Cs2MgCl4(100) surface in I4/mmm, No. 139, film thickness 7.6 Å; HSE06; calculated minimum direct band gap 5.378 eV
NbMo5Ir2 in P-4m2, Fe substituting for Mo (site 1 of 2), 1 in 20; r²SCAN; N(E) within ~0.4 eV of E_F 0.952 states/eV per atom; near-E_F spin polarization -3.07 %; net spin magnetization integrated over the cell 2.765 Bohr magnetons; highest spin magnetic moment among all atomic sites 2.968 Bohr magnetons
Y3Bi2S in P-3m1, No. 164; PBEsol; compression modulus 70 GPa
Cs3K2AuAs2(11-20) surface in R-3m, No. 166, film thickness 14.9 Å; PBEsol; calculated energy band gap 0.35 eV
TaNiGe(100) surface in Pnma, No. 62, film thickness 9.3 Å; LDA; N(E) within ~0.2 eV of E_F 0.917 states/eV per atom
NaMg2AlS4(100) surface in I-42m, No. 121, film thickness 12.0 Å; BLYP; ionization potential 5.76 eV
SnSSe, neutral sulfur antisite on the selenium site in a sheet, pure-element reservoirs, 24-atom supercell; MS0; energy of formation -0.14 eV
ordered W0.25Mo0.75Ru(11-20) surface in P-6m2, No. 187, film thickness 6.9 Å; r2SCAN+SOC (remark: doubtful: it includes the strain energy of another functional's geometry); γ_surf 2.87 J/m2
CrPS3Te in C2/m, No. 12; r2SCAN+rVV10; electron effective mass 0.61 m0
VPd2NiGe2 in P-4m2, No. 115, neutral vacant vanadium site, 24 atoms/cell; r²SCAN; N(E) within ~0.4 eV of E_F 0.567 states/eV per atom; near-E_F spin polarization -10.14 %; net spin magnetization integrated over the cell 9.956 Bohr magnetons; highest spin magnetic moment among all atomic sites 2.157 Bohr magnetons
Ge4SSe2Te in Pm, No. 6, nanosheet, 2-layer slab; r2SCAN+rVV10+SOC; energy of cleavage 0.49 J/m2
Ca2IrO4 in Cmmm, No. 65; rSCAN; calculated energy band gap 0.00 eV
Y5Sc4Rh4 in I4/m; PET-MAD-S 1.6 (machine-learned potential); atomic volume 22.7 Å³/atom
Np2Pt2In in P4/mbm, (100) surface, 7.6 Å film; PBEsol (remark: not the ground state); average nearest-neighbor distance 2.822 Å; slab thickness between the outermost nuclei 6.097 Å; shortest interatomic distance d_min 2.786 Å
YAgS2 in P212121, No. 19; r²SCAN; lattice constant a 4.081 Å; b 6.596 Å; lattice parameter c 13.21 Å
Ba5Sr4 in I4/mmm, No. 139; r2SCAN+SOC; N(E) within ~0.4 eV of E_F 1.419 states/eV per atom
dhcp iron monohydride(11-20) surface, film thickness 6.5 Å; HISS; work function φ 3.62 eV
LaPdZnGe2 in I-4m2, No. 119, neutral vacant germanium site, 25 atoms/cell; r2SCAN+SOC; N(E) within ~0.4 eV of E_F 0.367 states/eV per atom
WRhPt in I4mm, No. 107; PBEsol (remark: without LO-TO splitting); top zone-centre optical mode 229 1/cm
KZrTe2 in R3m; PBEsol; E_f -0.98 eV/atom
InSnBi in P3m1, No. 156; TM; N(E) within ~0.2 eV of E_F 0.553 states/eV per atom; mean carrier speed at the Fermi energy 10.59 10⁵ m/s
TiNi4 in I4/m; HSE06; atomic volume 11.3 Å³/atom
SrMg4Pd2 in P42/mnm, No. 136, gold-for-palladium substitution, substituted fraction x = 1/8; r²SCAN; energy of substitution -0.23 eV
Ti2CoIn in C2/m, (110) surface, 9.0 Å film; PBEsol; N(E) within ~0.2 eV of E_F 0.905 states/eV per atom
Ta2Nb2W7Mo in P3m1, No. 156, hafnium-for-niobium substitution (14-fold site), substituted fraction x = 1/6; PET-MAD-S 1.6 (machine-learned potential); energy of substitution 0.09 eV
VFe2Pt9 in P4/mmm, No. 123; PET-OMat-S (machine-learned potential); atomic volume 14.9 Å³/atom
Sc2Te in C2/m, No. 12; HSE06 (remark: doubtful: it includes the strain energy of another functional's geometry); E_f -0.89 eV/atom
SC16 GaAs in Pa-3, Sb substituting for Ga, 1 in 32; r2SCAN+SOC (remark: doubtful: it includes the strain energy of another functional's geometry); energy of substitution 1.38 eV
ZrRh2Cu in P4/mmm, No. 123, zinc-for-copper substitution, substituted fraction x = 1/8; HSE06 (remark: doubtful); N(E) within ~0.4 eV of E_F 0.430 states/eV per atom
LaNi4Si2 in I4/mcm, (101) surface, 5.1 Å film; PBEsol; calculated energy band gap 0.00 eV
lithium sulfide(11-20) surface in P63/mmc, No. 194, film thickness 5.8 Å; PET-OMat-S (machine-learned potential); γ_surf 0.46 J/m2
Fe2RhPd in P4/mmm, No. 123, neutral rhodium antisite on the iron site, pure-element reservoirs, 32-atom supercell; r²SCAN; energy of formation 0.40 eV